Calculated properties

At the r²SCAN level, Ru in Fm-3m (in compression along [111], other stresses relaxed) (remark: past the first instability in r2SCAN) shows a shortest interatomic distance d(Ru–Ru) at the highest stress for pairs that were neighbours before straining of 2.49 Å and a d_max(Ru–Ru) at peak stress over the neighbour pairs of the undeformed lattice of 2.82 Å.